Computed values

Pd6SnPo2 (I4mm) by DFT-r2SCAN → flat-surface solar absorptance 36 %, −ε1/ε2 at 633 nm 0.42, spectral reflectance at 633 nm 63 %, visible light transmittance of a film 10 nm thick 26 %